Computed values

Rb2LiVS4 (#70) / GGA-PBEsol / effective mass of electrons 1.57 m0
Pb<sub>2</sub>STe (Pmm2, No. 25), biaxial ε<sub>∥</sub> = +1.5%, (100) plane / GLLB-SC / effective mass of electrons 0.26 m0
GeO<sub>8</sub>Si<sub>3</sub> (Fmm2, No. 42) / r²SCAN / effective mass of electrons 0.62 m0
K2ClBr (R-3m), +1% biaxial strain in the (0001) plane, other dimensions held / r2SCAN+D3(BJ) / effective mass of electrons 0.41 m0
Hf<sub>5</sub>S<sub>3</sub>Se<sub>7</sub> (Cm, No. 8) / rev-vdW-DF2 (remark: doubtful) / effective mass of electrons 0.52 m0
BGaN<sub>2</sub> (R3m, No. 160) / WC / effective mass of electrons 0.44 m0
SeTe<sub>2</sub>Zn<sub>3</sub> (P3m1, No. 156) / r2SCAN+D3(BJ) / effective mass of electrons 0.14 m0
Br<sub>6</sub>CsPb<sub>2</sub>Rb (P4/mmm, No. 123) / PBE+D3(BJ) / effective mass of electrons 0.23 m0
TeZn / LDA / effective mass of electrons 0.09 m0; vs experiment: electron mass = 0.124 m_e (conduction band edge)
orthorhombic ZnGeN2 (Pna21), +3% shear strain between [001] and [010] / GGA-PBE / effective mass of electrons 0.19 m0
Ge<sub>3</sub>S<sub>4</sub>Se<sub>2</sub> (P-1, No. 2) / WC / effective mass of electrons 0.32 m0
Bi<sub>2</sub>Sb<sub>2</sub>Se<sub>3</sub>Te<sub>3</sub> (R3m, No. 160), -2% [1-100] uniaxial strain / PBE+D3 (remark: doubtful: the gap is so narrow that the bands may be inverted) / effective mass of electrons 0.18 m0